DFT results

Crystal & Space group & System & Functional & Ionisation energy [eV] \\
\hline
CaZnF4 & I41/a & (101) surface, ending in F over Ca, from the bulk band edges & hybrid DFT (HSE06) & 8.54 \\
Cu2C5NH4SCl & Pc & (010) surface, ending in Cl over Cu and Cu, from the bulk band edges & hybrid DFT (HSE06) & 5.96 \\
In$_{2}$SnTe (110) surface & #122 & outermost layer In, subsurface SnTe, from the bulk band edges & r2SCAN+rVV10 & 4.65 \\
Bi$_{2}$O$_{12}$S$_{3}$ (0001) surface & #148 & outermost layer BiO$_{3}$, subsurface S$_{3}$O$_{3}$, from the bulk band edges & hybrid DFT (HSE06) & 8.52 \\
BaNb$_{8}$O$_{14}$ (110) surface & #55 & outermost layer Nb, subsurface 2 O, from the bulk band edges & hybrid DFT (HSE06) & 4.82 \\
Al$_{3}$Cs$_{2}$F$_{12}$Na (01-12) surface & #166 & outermost layer half a layer of F, subsurface Cs, from the bulk band edges & hybrid DFT (HSE06) & 9.85 \\
BiSeTe (001) surface & #12 & outermost layer BiTe, subsurface Se, from the bulk band edges & r2SCAN+rVV10 & 4.70 \\
half-Heusler PtSbSc (100) surface & - & outermost layer half a layer of Pt, subsurface ScSb, from the bulk band edges & hybrid DFT (HSE06) & 4.07 \\
Ca5Sb2As2 & Cmce & (110) surface, ending in half a plane of Ca over Ca and Sb, from the bulk band edges & hybrid DFT (HSE06) & 3.59 \\
H$_{4}$O$_{4}$P$_{2}$Sr (001) surface & #15 & outermost layer HO, subsurface O, from the bulk band edges & r2SCAN+rVV10 & 7.35 \\
MnC6O6N2H6S2F6 & P-1, no. 2 & (021) surface, outermost layer ON, subsurface F, from the bulk band edges & hybrid DFT (HSE06) & 7.67 \\
Cu$_{2}$HgSeSiTe$_{3}$ (11-1) surface & #8 & outermost layer half a layer of Hg, subsurface Se, from the bulk band edges & r2SCAN+rVV10 & 4.63 \\
CuFSrTe (100) surface & #129 & outermost layer CuFSrTe, subsurface CuFSrTe, from the bulk band edges & hybrid DFT (HSE06) & 3.92 \\
AlMoO$_{7}$V (010) surface & #62 & outermost layer 2 O, subsurface AlVMoO$_{3}$, from the bulk band edges & hybrid DFT (HSE06) & 9.64 \\
BaZnMnF6 & P312 & (10-10) surface, ending in 2 F over Mn, from the bulk band edges & hybrid DFT (HSE06) & 6.60 \\
O$_{10}$Sn$_{4}$Ti (112) surface & #2 & outermost layer 5 O, subsurface Ti$_{2}$Sn$_{8}$O$_{10}$, from the bulk band edges & hybrid DFT (HSE06) & 8.67 \\